Cu$_2$FeGeS$_4$ in #31
functional: r2SCAN shifted to the HSE06 gap
refractive index at 589 nm (along a): 3.45
refractive index at 589 nm (along b): 3.84
refractive index at 589 nm (along c): 3.42

CaEuCl$_4$ (calcium europium chloride) in #65
functional: r2SCAN+rVV10 shifted to the HSE06 gap
refractive index at 589 nm (along a): 1.66
refractive index at 589 nm (along b): 1.65
refractive index at 589 nm (along c): 1.71

Cs2AgNp3S8 in P1
functional: r2SCAN+rVV10 shifted to the HSE06 gap
refractive index at 589 nm (at 49° from b): 2.18
refractive index at 589 nm (at 37° from a): 2.31
refractive index at 589 nm (at 39° from c): 2.27

CaBi$_3$O$_4$Br$_3$ in #107
functional: r2SCAN+rVV10 shifted to the HSE06 gap
refractive index at 589 nm (across c): 2.53
refractive index at 589 nm (along c): 2.41

KNaRuBr6 in P312
functional: r2SCAN+rVV10 shifted to the HSE06 gap
refractive index at 589 nm (across c): 2.32
refractive index at 589 nm (along c): 2.30

Rb$_4$OICl in #63
functional: r2SCAN+rVV10 shifted to the HSE06 gap
refractive index at 589 nm (along a): 1.66
refractive index at 589 nm (along b): 1.72
refractive index at 589 nm (along c): 1.66

Ca2TeAt2 in P-3m1
functional: r2SCAN+rVV10 shifted to the HSE06 gap
refractive index at 589 nm (across c): 2.35
refractive index at 589 nm (along c): 2.33

KAgPuBr$_6$ (potassium silver plutonium bromide) in #163
functional: r2SCAN+rVV10 shifted to the HSE06 gap
refractive index at 589 nm (across c): 1.73
refractive index at 589 nm (along c): 1.85